Computed values

* titanium vanadium phosphide (TiVP₂) [P-3m1]: r2SCAN meta-GGA CIE 1976 lightness 74, colour parameter a* -1, color parameter b* 4, C*ab 4
* YRu2GeSi [I4mm]: r2SCAN meta-GGA CIE 1976 lightness 73, colour parameter a* -1, color parameter b* 8, C*ab 8
* barium palladium silicide (BaPd₃Si₂) [C2/m]: r2SCAN meta-GGA CIE 1976 lightness 79, colour parameter a* 1, color parameter b* 11, C*ab 11
* Y-Mg-Ag compound Y₃Mg₉Ag₂ [Immm]: r2SCAN meta-GGA CIE 1976 lightness 80, colour parameter a* 1, color parameter b* 0.00, C*ab 1
* Hf-Rh-In compound HfRh₆In₅ [Cmmm]: r2SCAN meta-GGA CIE 1976 lightness 75, colour parameter a* -1, color parameter b* -1, C*ab 1
* platinum copper silicide (Pt₆Cu₅Si) [Cmmm]: r2SCAN meta-GGA CIE 1976 lightness 80, colour parameter a* 2, color parameter b* 0.00, C*ab 2
* copper tantalum telluride (CuTa₂Te₄) [Pm]: r2SCAN meta-GGA CIE 1976 lightness 65, colour parameter a* -1, color parameter b* -3, C*ab 3
* Ca-La-Pt-Zn compound CaLaPt₂Zn₂ [P-3m1]: r2SCAN meta-GGA CIE 1976 lightness 78, colour parameter a* 3, color parameter b* 9, C*ab 10
* Sc-Rh-Cu compound Sc₆RhCu₂ [Immm]: r2SCAN meta-GGA CIE 1976 lightness 80, colour parameter a* -2, color parameter b* 9, C*ab 10
* Y-Mg-Rh compound YMg₅Rh₆ [Cmmm]: r2SCAN meta-GGA CIE 1976 lightness 80, colour parameter a* 0.00, color parameter b* 5, C*ab 5
* Ag-Zn-Ga-Al compound AgZnGaAl₂ [P2₁/m]: r2SCAN meta-GGA CIE 1976 lightness 92, colour parameter a* 0.00, color parameter b* -1, C*ab 1
* Sr-Sn compound SrSn₂ [P6₃mc]: r2SCAN meta-GGA CIE 1976 lightness 76, colour parameter a* 3, color parameter b* -7, C*ab 8